First-principles data

| crystal | space group | theory | remark | energy of mixing from CaMg2CdSe4 and CaMg2CdTe4 in the I4/mmm structure [meV/atom] |
|---|---|---|---|---|
| CaMg2CdTe3Se | Immm | PET-MAD-S 1.6 (machine-learned potential) | doubtful: the cell and its end members may not have kept one structure | 11.62 |
| CaMg2CdTe2Se2 | I4/mmm | hybrid DFT (HSE06) | doubtful: the cell and its end members may not have kept one structure | 24.77 |